{"formula": "[Ba(C₆H₅O₂)(H₂O)₈]⁺ cation in water", "case": "capped square antiprismatic, singlet, ligand bound by 1 phenolic O, protonated at phenolic O; ligand, in any protonation state: catecholate", "xc": "B3LYP-D4/C-PCM with 12 explicit outer waters", "mean bond length from Ba to the ligand's phenolic O [Å]": 2.790, "mean bond length from Ba to water [Å]": 2.905, "number of hydrogen bonds donated to the outer waters": 13, "number of hydrogen bonds accepted from the outer waters": 7}